First-principles data

crystal, case, functional, remark, result
hydroxylated m-ZrO2(-111) surface (4.5 bridging OH/nm²), "reaction O-H* + Mo(C6H6)2 → O-Mo(C6H6)(C6H6·H)*, at a gas pressure of 10 Pa, in a 1.33 nm² simulation cell", transition-state theory on optB88-vdW//r2SCAN+rVV10, "r2SCAN+rVV10 missed its lab check on sticking probabilities; a lower path may exist; a structure isn't fully relaxed; from a constrained structure, not a true saddle; with estimated vibrations", "common logarithm of the net per-site reaction rate in s⁻¹ at 150 °C, competition from other reactions ignored -21.6; common logarithm of the net per-site reaction rate in s⁻¹ at 250 °C, competition from other reactions ignored -17.6; common logarithm of the net per-site reaction rate in s⁻¹ at 350 °C, competition from other reactions ignored -14.8; common logarithm of the net per-site reaction rate in s⁻¹ at 450 °C, competition from other reactions ignored -12.8"
a-TiO2 with a surface OH coverage of 4.1 per nm², "reaction butanal → butanal* (bound by its C and its O), at a gas pressure of 10 Pa, in a 1.46 nm² simulation cell", transition-state theory on rev-vdW-DF2//r2SCAN+rVV10, "this method missed its lab check on sticking probabilities; one patch of a glass that a learned potential made; the product can fall back, so it assumes a further step that takes 1 s; with estimated vibrations", "common logarithm of the net per-site reaction rate in s⁻¹ at 150 °C, competition from other reactions ignored -8.0; common logarithm of the net per-site reaction rate in s⁻¹ at 250 °C, competition from other reactions ignored -9.2; common logarithm of the net per-site reaction rate in s⁻¹ at 350 °C, competition from other reactions ignored -10.1; common logarithm of the net per-site reaction rate in s⁻¹ at 450 °C, competition from other reactions ignored -10.6"
clean TiN (100) facet, "reaction RuO4 → RuO3* + O* at a full inhibitor layer of ethanethiol (bound by EtSH → C2H5S* + ½ H2; 5.0 per nm²), at a gas pressure of 10 Pa, in a 1.78 nm² simulation cell", transition-state theory on r2SCAN+rVV10, "not checked against measurements; from a constrained structure, not a true saddle; other bonds change too; the adsorbed precursor is ionized, so this holds only at about one per cell; the inhibitors move aside, over an unknown barrier; with estimated vibrations", "common logarithm of the net per-site reaction rate in s⁻¹ at 150 °C, competition from other reactions ignored 4.3; common logarithm of the net per-site reaction rate in s⁻¹ at 250 °C, competition from other reactions ignored 4.3; common logarithm of the net per-site reaction rate in s⁻¹ at 350 °C, competition from other reactions ignored 4.2"
"AlN(0001), with NH2 on three in four of the top Al atoms and NH3 on the rest, carrying the product of Ru(tmm)(CO)3 → Ru(tmm)(CO)2* + CO", "reaction Ru(tmm)(CO)2* + H2 → Ru(tmm)(CO)2(H2) (which leaves the surface), at a gas pressure of 10 Pa, in a 1.00 nm² simulation cell", transition-state theory on rev-vdW-DF2//r2SCAN+rVV10, not checked against measurements; the polar slab has an unscreened field; the precursor's own reaction is doubtful, "common logarithm of the net per-site reaction rate in s⁻¹ at 150 °C, competition from other reactions ignored -4.2; common logarithm of the net per-site reaction rate in s⁻¹ at 250 °C, competition from other reactions ignored -2.5; common logarithm of the net per-site reaction rate in s⁻¹ at 350 °C, competition from other reactions ignored -1.4; common logarithm of the net per-site reaction rate in s⁻¹ at 450 °C, competition from other reactions ignored -0.5"
clean (0001) facet of Ru, "reaction RuO4 → RuO3* + O* at a full inhibitor layer of acetic acid (bound by AcOH → C2H3O2* + ½ H2; 7.6 per nm²), less one molecule per cell,, at a gas pressure of 10 Pa, in a 1.57 nm² simulation cell", transition-state theory on optB88-vdW//r2SCAN+rVV10, "not checked against measurements; its electronic state is in doubt; the product can fall back, so it assumes a further step that takes 1 s; with estimated vibrations", "common logarithm of the net per-site reaction rate in s⁻¹ at 150 °C, competition from other reactions ignored -4.8; common logarithm of the net per-site reaction rate in s⁻¹ at 250 °C, competition from other reactions ignored -3.8; common logarithm of the net per-site reaction rate in s⁻¹ at 350 °C, competition from other reactions ignored -3.1"
a-Si3N4 with 4.3 NH2/nm² and 4.3 NH/nm², "reaction N-H* + WF6 → N-WF5* + HF at a full inhibitor layer of acetylacetone (enol) (bound by Hacac + NH2* → C5H7O2* + NH3; 3.4 per nm²), at a gas pressure of 10 Pa, in a 1.16 nm² simulation cell", transition-state theory on r2SCAN+rVV10, "not checked against measurements; a structure isn't fully relaxed; from a constrained structure, not a true saddle; its edge-sharing tetrahedra may be unusually reactive; one patch of a glass that a learned potential made; the final products' energy is unknown; the slab has a lower form; with estimated vibrations", "common logarithm of the net per-site reaction rate in s⁻¹ at 250 °C, competition from other reactions ignored -31.5; common logarithm of the net per-site reaction rate in s⁻¹ at 400 °C, competition from other reactions ignored -24.2; common logarithm of the net per-site reaction rate in s⁻¹ at 550 °C, competition from other reactions ignored -19.6"
a-SiO2 with a surface OH coverage of 4.1 per nm², "reaction [C4H9O3P]H* + Hf(OtBu)4 → [C4H9O3P]Hf(OtBu)3* + tBuOH (Hf(OtBu)4 = tetrakis(tert-butoxo)hafnium) at a full inhibitor layer of butylphosphonic acid (bound by BuPO3H2 + OH* → PC4H10O3* + H2O; 3.4 per nm²), less one molecule per cell,, at a gas pressure of 10 Pa, in a 1.45 nm² simulation cell", transition-state theory on HSE06-D3(BJ)//r2SCAN+rVV10, not checked against measurements; a chelated product may be lower; an upper limit; one patch of a glass that a learned potential made; the slab has a lower form; with estimated vibrations, "common logarithm of the net per-site reaction rate in s⁻¹ at 150 °C, competition from other reactions ignored 4.1; common logarithm of the net per-site reaction rate in s⁻¹ at 250 °C, competition from other reactions ignored 4.0; common logarithm of the net per-site reaction rate in s⁻¹ at 350 °C, competition from other reactions ignored 4.0"
a-Al2O3 with a surface OH coverage of 7.2 per nm², "reaction Mo(CO)6 → Mo(CO)5* + CO at a full inhibitor layer of 1-octanethiol (bound by OctSH + OH* → C8H17S* + H2O; 4.5 per nm²), less one molecule per cell,, at a gas pressure of 10 Pa, in a 1.11 nm² simulation cell", transition-state theory on r2SCAN+rVV10, "not checked against measurements; from a constrained structure, not a true saddle; one patch of a glass that a learned potential made; the final products' energy is unknown; the slab has a lower form; with estimated vibrations", "common logarithm of the net per-site reaction rate in s⁻¹ at 150 °C, competition from other reactions ignored -47.2; common logarithm of the net per-site reaction rate in s⁻¹ at 250 °C, competition from other reactions ignored -38.2; common logarithm of the net per-site reaction rate in s⁻¹ at 350 °C, competition from other reactions ignored -32.1"
clean (110) facet of W, "reaction Hf(NMe2)4 → Hf(NMe2)3* + NMe2* (Hf(NMe2)4 = tetrakis(dimethylamido)hafnium) at a full inhibitor layer of hexanethiol (bound by HexSH → C6H13S* + ½ H2; 6.1 per nm²), at a gas pressure of 10 Pa, in a 1.48 nm² simulation cell", transition-state theory on rev-vdW-DF2//r2SCAN+rVV10, "not checked against measurements; from a constrained structure, not a true saddle; the final products' energy is unknown; the inhibitors move aside, over an unknown barrier; with estimated vibrations", "common logarithm of the net per-site reaction rate in s⁻¹ at 150 °C, competition from other reactions ignored -161.0; common logarithm of the net per-site reaction rate in s⁻¹ at 250 °C, competition from other reactions ignored -131.5; common logarithm of the net per-site reaction rate in s⁻¹ at 350 °C, competition from other reactions ignored -111.5"
a-HfO2 with a surface OH coverage of 6.7 per nm², "reaction Hthd → thd* + H* (by O-H scission; Hthd = 2,2,6,6-tetramethyl-3,5-heptanedione (enol)), at a gas pressure of 10 Pa, in a 2.39 nm² simulation cell", transition-state theory on ωB97M-V//r2SCAN+rVV10, "r2SCAN+rVV10 missed its lab check on sticking probabilities; a lower path may exist; an unconfirmed saddle; one patch of a glass that a learned potential made; other bonds change too; the product can fall back, so it assumes a further step that takes 1 s; with estimated vibrations", "common logarithm of the net per-site reaction rate in s⁻¹ at 150 °C, competition from other reactions ignored 0.8; common logarithm of the net per-site reaction rate in s⁻¹ at 250 °C, competition from other reactions ignored 0.6; common logarithm of the net per-site reaction rate in s⁻¹ at 350 °C, competition from other reactions ignored -0.6; common logarithm of the net per-site reaction rate in s⁻¹ at 450 °C, competition from other reactions ignored -2.5"
a-InGaZnO4 with a surface OH coverage of 6.9 per nm², "reaction [C4H9S]* + HfCl4 → Cl* + [C4H9S]HfCl3 at a full inhibitor layer of butanethiol (bound by BuSH + OH* → C4H9S* + H2O; 5.2 per nm²), less one molecule per cell,, at a gas pressure of 10 Pa, in a 1.16 nm² simulation cell", transition-state theory on rev-vdW-DF2//r2SCAN+rVV10, "not checked against measurements; from a constrained structure, not a true saddle; in the adsorbed product the ligand only bridges to the surface; one patch of a glass that a learned potential made; the products lie above the transition state; the slab has a lower form; the top may be a constrained point on the way into the layer; with estimated vibrations", "common logarithm of the net per-site reaction rate in s⁻¹ at 150 °C, competition from other reactions ignored -1.2; common logarithm of the net per-site reaction rate in s⁻¹ at 250 °C, competition from other reactions ignored -1.3; common logarithm of the net per-site reaction rate in s⁻¹ at 350 °C, competition from other reactions ignored -1.4"
Cu2O(100) with 5.6 bridging OH/nm² (model of native copper oxide), "reaction O-H* + AlMe2(OiPr) → O-AlMe2* + iPrOH (AlMe2(OiPr) = isopropoxodimethylaluminium), at a gas pressure of 10 Pa, in a 1.43 nm² simulation cell", transition-state theory on rev-vdW-DF2//r2SCAN+rVV10, this method missed its lab check on sticking probabilities; includes a rearrangement of the surface, "common logarithm of the net per-site reaction rate in s⁻¹ at 150 °C, competition from other reactions ignored 4.4; common logarithm of the net per-site reaction rate in s⁻¹ at 250 °C, competition from other reactions ignored 4.3; common logarithm of the net per-site reaction rate in s⁻¹ at 350 °C, competition from other reactions ignored 4.3; common logarithm of the net per-site reaction rate in s⁻¹ at 450 °C, competition from other reactions ignored 4.1"